Simulation summary

OH-covered 4H-SiC(0001) (one OH on each outermost Si), etch step (*C)3Si(OH) + HBr(g) → (*C)3SiBr + H2O(g) (HBr replacing OH), in-plane cell area of 0.98 nm² by RPBE//r2SCAN+rVV10 (remark: not checked against measurements; on the hexagonally stacked one of this polytype's two terraces) → reactant adsorption energy (negative if bound) 0.05 eV, ΔE (separated reactants → separated products) 0.67 eV, ΔE (separated reactants → adsorbed products) 0.59 eV, E_des of the gaseous product 0.08 eV
beta-Si3N4 (0001) surface, 6.0 NH2/nm² + 6.0 NH/nm², reaction N-H* + Si2Cl6 → N-Si(SiCl3)Cl2* + HCl (first ligand exchange; SiCl3 = trichlorosilyl), surface supercell of 1.50 nm² by ωB97M-V//r2SCAN+rVV10 (remark: not checked against measurements) → adsorption energy before reaction (negative if bound) -0.82 eV
adsorbate-free Si0.5Ge0.5(001)-(2×1) with its in-plane lattice constrained to that of Si (−2.0%), reaction PH3(g) → PH2* + H* (dissociative adsorption) at the two atoms of one dimer (bare Ge and bare Ge), surface supercell of 2.36 nm² by RPBE//r2SCAN+rVV10 (remark: not checked against measurements; one random arrangement of the alloy; the adsorbed state is at another site) → adsorption energy before reaction (negative if bound) -0.68 eV
Si(001)-(2×1) with all other surface sites capped by Cl, reaction Ge2H6(g) → GeH3* + GeH3* (dissociative adsorption) at the two atoms of one dimer (bare Si and bare Si), surface supercell of 2.36 nm² by RPBE//r2SCAN+rVV10 (remark: not checked against measurements) → adsorption energy before reaction (negative if bound) -0.07 eV, energy change on going from the separated reactants to the product -1.49 eV